At the DFT-PBEsol level, the neutral hydrogen interstitial (Hᵢ) in hexagonal CaRh₆As₄ (P6̄m2) (33 atoms/cell) shows a DOS within ~0.4 eV of EF of 0.453 states/eV per atom.
At the DFT-PBEsol level, Zr substituting for Ti (site 3 of 4) in TiVO3 (P1) (1 in 8) (remark: not the ground state; doubtful) shows an energy of substitution of -0.1 eV.